Simulation summary

At the LAK level, SrCaY4O8 (space group F-43m) shows a volume of 16.7 Å³ per atom.
According to DFT-PBEsol, YBiO4 (space group I41/amd) has a volume of 15.4 Å³ per atom.